DFT results

Calculations on intermetallic TaNi6Cu (space group P-6m2, No. 187) with WC yield a density of states within about 0.2 eV of the Fermi level of 0.983 states/eV per atom.

Calculations on Cu3Sn (space group P63/mmc) (-1% biaxial strain in the (0001) plane) with PBEsol yield a mean in-plane stress, positive in tension of -1.816 GPa.

With HSE06, we obtain for Hg2AgBSe4 (space group Pmn2_1, No. 31) a volume of 24 Å³ per atom.

Calculations on A15 GaMo3 (space group Pm-3n, No. 223) with SCAN yield a computed band gap of 0.0 eV. In experiments on GaMo3 (Pm-3n), the band gap is 0 eV (A15, a metal, no gap).